DFT results

Crystal; Space group; Theory; Remark; Energy of mixing from VAu4 and VAg4 in the I4/mmm structure [meV/atom]
orthorhombic Au3Ag5V2; Amm2, no. 38; HSE06; doubtful: the cell and its end members may not have kept one structure; -203.8